Simulation summary

Q: What does PET-MAD-S 1.6 (machine-learned potential) give for I6PdRa in R-3m, No. 166?
A: The energy of formation is -1.00 eV/atom.

Task: estimate the LDA+SOC result for IrRuSnTi in I-4m2, No. 119.
Answer: density of states within about 0.2 eV of the Fermi level 0.335 states/eV per atom

Task: estimate the DFT (PBEsol) result for BaCa2O3 in Immm, No. 71.
Answer: transverse speed of sound in a polycrystal 2.925 km/s and elastic Debye temperature 382.4 K

Task: estimate the HSE06 hybrid DFT result for AgScSe2 in R-3m, No. 166.
Answer: theoretical band gap 1.94 eV

Q: What does PET-OMat-S (machine-learned potential) give for Hf3Si in Pm-3m, No. 221?
A: The energy of formation is -0.28 eV/atom.

Q: What does HISS give for Au3Nb2 in Fmmm, No. 69?
A: The theoretical band gap is 0.00 eV.

Task: estimate the DFT (PBEsol) result for AuBrCa2O2 in R-3m, No. 166.
Answer: static permittivity 9.4

Q: What does r2SCANh give for hexagonal zinc(II) selenide (sheared by +1.8% between the [11-20] and [1-100] axes)?
A: The theoretical band gap is 2.48 eV.
Measurements on unstrained ZnSe (wurtzite, P63mc) find a band gap of 2.8 eV (0 K, direct).

Q: What does MACE-MPA-0 (machine-learned potential) give for Fe2RhTa in I4/mmm, No. 139?
A: The lowest optical phonon at the zone centre (negative if imaginary) is 93.59 cm⁻¹.

Q: What does HSE12s give for Cu3Co in R-3m?
A: The volume is 12.5 Å³/atom.

Task: estimate the DFT (PBEsol) result for CrNiSe2 in P-31m (on the lattice of TiCrSe2).
Answer: mean distance to the nearest neighbour 2.563 Å and mean distance from the Ni site to its 6 nearest neighbours 2.565 Å

Task: estimate the MS2 result for CuSnY in P63mc, No. 186 (remark: doubtful: it includes the strain energy of another functional's geometry).
Answer: energy of formation -0.70 eV/atom

Q: What does rVV10 give for AlGeSbSe in P3m1, No. 156?
A: The lowest optical phonon at the zone centre (negative if imaginary) is 53.29 cm⁻¹.

Task: estimate the r2SCAN+D3(BJ) result for AsCaMgPSr in Cmc21, No. 36.
Answer: mean electronic relative permittivity 7.348 and long-wavelength refractive index (mean over directions) 2.711

Task: estimate the r2SCAN+SOC result for Al2InZn2 in I4/mmm, No. 139.
Answer: energy of formation 0.08 eV/atom

Q: What does r2SCAN meta-GGA give for Mg2Ti3 in R-3m, No. 166 ((0001)-plane biaxial strain: -2.4%)?
A: The volume is 18.3 Å³/atom.

Task: estimate the optB86b-vdW result for CNb2 in P-3m1.
Answer: theoretical band gap 0.00 eV
When NbC0.5 (alloy, orthorhombic) is measured, the band gap is 0 eV (a metal, no gap).

Task: estimate the r2SCAN+D3(BJ)+SOC result for P2ScZr in C2/m, No. 12.
Answer: density of states within about 0.4 eV of the Fermi level 0.357 states/eV per atom

Q: What does r2SCAN meta-GGA give for zircon-type bismuth orthovanadate (uniaxial strain ε = +1.5% along [001])?
A: The theoretical band gap is 2.83 eV.

Q: What does SCAN0 give for Al3InN6Sc2 in P-3m1, No. 164 ((0001)-plane biaxial strain: +1.6%)?
A: The volume is 10.1 Å³/atom.

Q: What does DFT (PBEsol) give for Se3Sn2Te5W2 in Pm, No. 6 (remark: doubtful: it includes the strain energy of another functional's geometry)?
A: The energy of formation is -0.07 eV/atom.

Task: estimate the vdW-DF-C09 result for As3Ga2In2Sb in R3m, No. 160.
Answer: energy of formation -0.18 eV/atom

Q: What does r2SCAN+D3(BJ) give for C3IN in P21/m, No. 11 (remark: without LO-TO splitting)?
A: The top optical phonon is 2290 cm-1.

Q: What does DFT (PBEsol) give for ordered NiSn1.25Ge0.75 in P-43m, No. 215 (uniaxial strain ε = +1.6% along [001])?
A: The energy relative to the unstrained cell is 1.830 meV/atom and the uniaxial stress, positive in tension is 2.067 GPa.

Q: What does DFT (PBEsol) give for AgCuGe2N2O2 in Pm, No. 6?
A: The bulk modulus is 72 GPa.

Task: estimate the DFT (PBEsol) result for AuF6Gd in R-3, No. 148 (remark: doubtful).
Answer: density 5.360 g/cm³, lattice constant a 5.806 Å, lattice constant c 14.90 Å and mean distance from the Gd site to its 6 nearest neighbours 2.199 Å

Q: What does BLYP give for L12 Fe3Ge ((001)-plane biaxial strain: +1.6%, cell clamped out of plane)?
A: The theoretical band gap is 0.00 eV.

Task: estimate the DFT (PBEsol) result for Zn3Al in C2/m (+2% biaxial strain in the (010) plane) (remark: doubtful: the k-mesh, or the interpolation on it, may be too coarse).
Answer: volume 14.9 Å³/atom

Q: What does DFT (PBEsol) give for BGa5InN7 in R3m, No. 160?
A: The theoretical band gap is 0.63 eV.

Q: What does DFT (PBEsol) give for CuInScY in F-43m, No. 216?
A: The energy of formation is -0.33 eV/atom.

Q: What does r2SCAN+D4 give for copper(I) tetracyanoborate (CuBC4N4) in P-43m, No. 215 (uniaxial strain ε = -1.5% along [001]) (remark: without LO-TO splitting)?
A: The top optical phonon is 2330 cm-1.

Task: estimate the DFT (PBEsol) result for W8Hg in I4/mmm (+2.4% uniaxial strain along [001]).
Answer: density of states within about 0.2 eV of the Fermi level 0.765 states/eV per atom, energy relative to the unstrained cell 8.602 meV/atom and uniaxial stress, positive in tension 7.144 GPa